* uncovered (111) face of aluminum, surface Al atom (bonded to 8 Al, and to Mo of the adsorbate; 0.1 Å below the adsorbate-free surface's top heavy atom) beside reacted MoF6 (split into F4Mo (on Al) and 2 × F (on Al)), coverage = 0.91/nm2: r2SCAN+rVV10 (remark: other products may be lower) shortest Al–Al bond length 2.72 Å, longest Al–Al bond 2.88 Å, aluminum–molybdenum bond distance to the adsorbate 2.46 Å